Computed values

formula	space group	system	method	E_f(q = 0, EF = E_VBM) [eV]	E_f(q = -1, EF = E_VBM) [eV]	E_f(q = -2, EF = E_VBM) [eV]
RhGeTe₃	R3̄	O at the Te position (O_{Te}), defect formation energy minimized over growth conditions	r2SCAN+rVV10 with HSE06 band edges	2.98	3.38	4.11